Computed values

CoNi2Pd (P2/m)
functional: PBEsol
heat of formation: 0.08 eV atom⁻¹

TiSiC2 (P3m1)
functional: PBE
directional harmonic mean hole mass ⟨1/mh*⟩⁻¹: 0.607 m0

S (P3221), +1.5% biaxial strain in the (0001) plane, other dimensions held
functional: r2SCAN+D3(BJ)
⟨dNN⟩: 2.057 angstrom
minimum first-shell distance around S: 2.054 angstrom
longest S–X distance (X = first-shell neighbor): 2.063 angstrom

Hf3SSe5 (R3), -1% biaxial strain in the (0001) plane
functional: HSE06@PBE
theoretical direct band gap: 2.053 eV